Simulation summary

| crystal | space group | system | functional | remark | result |
|---|---|---|---|---|---|
| gas-phase dissociation GeCl3(OtBu) → GeCl2(OtBu) + Cl | - | - | B2GP-PLYP-D3(BJ)//ωB97X-D3(BJ) | not checked against measurements | bond dissociation energy at 0 K 3.85 eV |
| clean Si(001)-2×1, with its top layer of Ge | - | reaction GaCH3(g) → GaCH3* (adsorption of a growth species), simulation cell of area 2.36 nm² | r2SCAN+rVV10 | its k-points omit Γ, so the gap may be too wide | highest occupied level of the slab (before adsorption, relative to vacuum) -5.35 eV; lowest unoccupied level of the slab (before adsorption, relative to vacuum) -4.47 eV; highest occupied level of the slab (with the molecule adsorbed, relative to vacuum) -5.12 eV; lowest unoccupied level of the slab (with the molecule adsorbed, relative to vacuum) -4.30 eV |
| bare TiN(100) | - | reaction Hf(NMe2)4 → Hf(NMe2)3* + NMe2* (Hf(NMe2)4 = tetrakis(dimethylamido)hafnium), 1.16 nm² cell | r2SCAN+rVV10 | crowded by its periodic images | Hf-N distance at the transition state (a bond that the reaction breaks) 3.50 Å; lower bound on the transition state's imaginary frequency 148 cm-1 |
| bare RuAl(110) surface | - | surface Ru atom (bonded to 6 Al and 4 Ru, and to C and O of the adsorbate; 0.1 Å above the adsorbate-free surface's top heavy atom; one of 3 alike) beside intact adsorbed tricarbonyl(2,3-dimethylbutadiene)ruthenium, at a coverage of 1.00/nm² | r2SCAN+rVV10 | at best metastable, as a reacted form is lower | shortest bond length Ru-Al 2.57 Å; longest bond length Ru-Al 2.66 Å; shortest bond length Ru-Ru 2.92 Å; longest bond length Ru-Ru 3.04 Å; bond length Ru-C (to the adsorbate) 2.17 Å; bond length Ru-O (to the adsorbate) 2.22 Å |
| bare Cu(111) | - | (cyclopentadienyl)tris(dimethylamido)hafnium adsorbed on a full inhibitor layer of butylphosphonic acid (bound by BuPO3H2 → PC4H10O3* + ½ H2; 5.4 per nm²), less one molecule per cell,, 1.48 nm² cell, gas at 10 Pa | transition-state theory on optB88-vdW//r2SCAN+rVV10 | not checked against measurements; the reference layer relaxed to a lower form; with estimated vibrations | log10 of the equilibrium fractional coverage by the intact molecule, ignoring reactions (250 °C) -8.9 |
| O2 substituting for Se in freestanding monolayer 2H-MoSe2 | - | - | r2SCAN+rVV10 | not checked against measurements | formation energy when neutral (from O2 gas and solid Se) -1.49 eV |
| 3C-SiC | F-43m | Sb on Si's site, charge +1, no free-carrier scattering, 1e20 defects/cm³ | PBEsol (partly with r2SCAN force constants) + T-matrix and Boltzmann transport | the same calculation in r2SCAN missed its lab check on dopants that give free carriers; the defect's scattering is probably a little low; may not be converged in the phonon mesh; from a small supercell, whose images affect the defect strongly | lattice thermal conductivity at 300 K (with only the defect's force-constant change) 393 W/(m K) |
| fluorinated bixbyite Y2O3(111) surface (9.3 F/nm²) | - | - | r2SCAN on r2SCAN+rVV10 geometries | one of several forms of this termination | electronic dielectric constant (in the middle of a thin slab, along its normal) 3.9 |